Task: estimate the r2SCAN+rVV10 result for polar orthorhombic (Pca21) HfO2 with Be on 3.12% of the cation sites and compensating vacancies on 1.56% of the O sites ((001) film at 0% biaxial strain, one quasi-random Hf31BeO63 cell, uniform polarization reversal through the tetragonal structure) (remark: the tetragonal structure is distorted).
Answer: average relative displacement of anions and cations on polarization reversal 0.539 Å and average dynamical charge per anion along the switching path -1.95 e

Q: What does r2SCAN+rVV10 give for polar Pca2₁ ZrO<sub>2</sub> containing La on 6.25% of cation sites together with compensating O-site vacancies on 1.56% of O sites (biaxially strained (-3%) (001) film, single Zr<sub>30</sub>La<sub>2</sub>O<sub>63</sub> SQS, coherent polarization reversal by exchange of the polar and nonpolar spacer layers)?
A: The average relative displacement of anions and cations on polarization reversal is 0.593 Å and the average dynamical charge per anion along the switching path is -2.07 e.

Q: What does r2SCAN+rVV10 give for (Ga, La)-codoped w-AlN with Ga on 16.7% and La on 16.7% of cation sites (no applied stress, one quasirandom Al<sub>32</sub>Ga<sub>8</sub>La<sub>8</sub>N<sub>48</sub> supercell, single-domain homogeneous reversal by way of the h-BN-type structure)?
A: The average relative displacement of anions and cations on polarization reversal is 1.231 Å and the average dynamical charge per anion along the switching path is -2.96 e.

Q: What does r2SCAN+rVV10 give for wurtzite AlN with Ca on 16.7% of the cation sites and Ti on 16.7% of the cation sites ((0001) film at +1% biaxial strain, one quasi-random Al32Ca8Ti8N48 cell, uniform polarization reversal through the layered hexagonal structure)?
A: The average relative displacement of anions and cations on polarization reversal is 1.085 Å and the average dynamical charge per anion along the switching path is -3.08 e.